First-principles data

[PBEsol ΔSCF on HSE06 geometries] amorphous Al2O3 film on amorphous InGaZnO4, O atom (bonded to 1 H at 0.98 Å, 1 Ga at 1.88 Å and 1 Zn at 2.02 Å; bonded to the added H; 2.2 Å into the amorphous InGaZnO4 from the interface) at Si on Ga's site with added H (charge +2; 2.2 Å into the amorphous InGaZnO4 from the interface) in a stack (remark: atoms' shifts narrowly missed their lab check; one small model of the interface; includes a wider rearrangement of the stack): O 1s BE shift (reference: mean peak position inside the amorphous InGaZnO4, defect absent) = 1.61 eV, O 1s binding energy shift due to initial-state effects, relative to the line averaged over the interior of the amorphous InGaZnO4 before the defect is introduced = 0.70 eV, final-state shift ΔEFS(O 1s) vs. the mean line inside a-InGaZnO4 without the defect = 0.91 eV
[HSE06 ΔSCF on r2SCAN+rVV10 geometries] bare amorphous InGaZnO4, O atom (bonded to C and Si; O-C 1.41 Å, O-Si 1.69 Å) of intact adsorbed Si(OEt)4, coverage 0.86 per nm² (remark: not checked against measurements; one small patch, and a learned potential made the glass; at best metastable, as a reacted form is lower): O 1s binding energy minus that of O attached to C and Si in gas-phase Si(OC2H5)4 = -0.44 eV
[r2SCAN ΔSCF on HSE06 geometries] GeO2/Ge(001) stack, O atom (bonded to 2 Ge at 1.77 Å with an angle of 125°; 5.0 Å into the amorphous GeO2 from the interface) in a stack (remark: atoms' shifts narrowly missed their lab check; one small model of the interface): EB − ⟨EB⟩ for O 1s (average taken inside the amorphous GeO2) = -0.02 eV
[PBEsol ΔSCF on r2SCAN geometries] orthorhombic Hf0.5Zr0.5O2 sandwiched between W(001) electrodes with 6.0 additional O atoms/nm², O atom (bonded to 2 Hf at 2.06 to 2.18 Å and 1 W at 2.09 Å; 2.0 Å from the defect's centre; 2.1 Å into the orthorhombic Hf0.5Zr0.5O2 from the electrode's outer plane that the polarization points away from) at an O vacancy (3.9 Å into the orthorhombic Hf0.5Zr0.5O2 from the electrode's outer plane that the polarization points away from) in a stack (remark: atoms' shifts narrowly missed their lab check; one small model of the interface; the stack has a lower, rebuilt form; includes a wider rearrangement of the stack): EB(O 1s, with defect) − EB(O 1s, same atom without defect) = 0.34 eV, O 1s initial-state shift referenced to the same atom without the defect = -0.01 eV, final-state relaxation contribution to the O 1s BE shift vs. the same atom with no defect = 0.35 eV
[HSE06 ΔSCF] SiO2/Si(110) stack, O atom (bonded to 2 Si at 1.63 to 1.64 Å with an angle of 141°; 1.6 Å from the defect's centre; 0.5 Å into the Si from the interface) at a Si vacancy (charge +1; spin moment 1 μB; 1.0 Å into the Si from the interface) in a stack (remark: atoms' shifts narrowly missed their lab check; one small model of the interface; the mean of any spin-split line; atoms move off their sites): EB(O 1s, with defect) − EB(O 1s, same atom without defect) = 0.94 eV
[HSE06 ΔSCF on r2SCAN geometries] a-Ga-Zn-O (cation ratio Ga:Zn = 5:1), O atom (neighbours Ga at 1.77 Å (which has 4 O), Ga at 1.79 Å (5 O)), defect-free quenched configuration #1 (remark: not checked against measurements; a learned potential made the glass): O 1s chemical shift in binding energy, referenced to the average of all O sites in the defect-free film = -1.02 eV
[HSE06 ΔSCF on r2SCAN geometries] amorphous multicomponent oxide with In, Ga and Zn cations in a mole ratio of 1:3:2, O atom (neighbours Zn at 1.91 Å (which has 4 O), Zn at 1.93 Å (4 O), Zn at 2.01 Å (4 O), Ga at 2.23 Å (5 O)), defect-free quenched configuration #5 (remark: not checked against measurements; a learned potential made the glass): O 1s chemical shift in binding energy, referenced to the average of all O sites in the defect-free film = -0.54 eV
[PBEsol ΔSCF on r2SCAN geometries] alpha-quartz SiO2, nearest-neighbor S_O–Ga_Si pair, charge -1, atom: O with 1 Si at 1.58 Å and 1 Ga at 1.82 Å, 1.8 Å from the defect (remark: such values missed their lab check): O 1s core-electron binding energy shift (ΔCEBE) relative to the pristine lattice = -2.36 eV
[LAK ΔSCF on r2SCAN geometries] amorphous In-Ga-Zn oxide (In:Ga:Zn = 2:1:1), O atom (neighbours Ga at 1.97 Å (which has 5 O), Zn at 1.97 Å (4 O), In at 2.06 Å (4 O), In at 2.51 Å (4 O); 2.74 Å from the defect) at an O vacancy holding one H (charge +1; as H on metal; the missing O was bonded to 3 In and 1 Zn; nearest metals Zn at 1.9 Å, In at 2.1 Å, In at 2.5 Å, In at 2.6 Å and Zn at 3.5 Å) (remark: not checked against measurements; a learned potential made the glass; without the cell's charged background, about 0.2 eV higher per unit of positive charge): O 1s chemical shift in binding energy, referenced to the average of all O sites in the defect-free film = 0.28 eV
[r2SCAN ΔSCF] β-Ga2O3, V_O center, charge +2, on the Ga site with 4 O at 1.84 to 1.87 Å and the O site with 4 Ga at 1.87 to 2.08 Å, atom: O with 4 Ga at 1.89 to 2.06 Å, 2.1 Å from the defect (remark: such values missed their lab check): O 1s binding energy shift with respect to the corresponding site in the pristine bulk = 1.15 eV, O 1s binding energy minus its site-averaged value in the defect-free lattice = 0.92 eV, initial-state contribution to the O 1s core-level shift relative to the same site in the perfect crystal = 1.31 eV, final-state term of the O 1s CLS (referenced to the equivalent site in the defect-free bulk) = -0.16 eV
[r2SCAN ΔSCF on r2SCAN+rVV10 geometries] hydroxylated monoclinic HfO2(-111) surface (2.3 terminal OH/nm², 2.3 bridging OH/nm²), O atom (in C9H21HfO3; bonded to C and Hf, and to Hf of the surface; one of 2 alike) of the adsorbed product of the step O-H* + Hf(OiPr)4 → O-Hf(OiPr)3* + iPrOH, coverage = 0.76/nm2 (remark: not checked against measurements; the product may have lower forms): core-level O 1s binding-energy shift (relative to O bonded to C and Hf in gaseous Hf(OiPr)4) = 0.22 eV, initial-state part of the O 1s shift (relative to O bonded to C and Hf in gaseous Hf(OiPr)4) = 1.35 eV, final-state (screening) part of the O 1s shift (relative to O bonded to C and Hf in gaseous Hf(OiPr)4) = -1.13 eV
[r2SCAN ΔSCF] a-In-Zn-O (cation ratio In:Zn = 1:3), O atom (neighbours Zn at 2.06 Å (which has 3 O), Zn at 2.08 Å (4 O), Zn at 2.09 Å (5 O), In at 2.14 Å (5 O); 2.6 Å from the defect) at an O vacancy holding one H (charge +1; as H on metal; the missing O was bonded to 1 In and 3 Zn; nearest metals Zn at 2.0 Å, Zn at 2.0 Å, In at 2.4 Å, Zn at 2.4 Å and Zn at 3.2 Å) (remark: not checked against measurements; a learned potential made the glass; without the cell's charged background, about 0.2 eV higher per unit of positive charge): O 1s chemical shift in binding energy, referenced to the average of all O sites in the defect-free film = -0.42 eV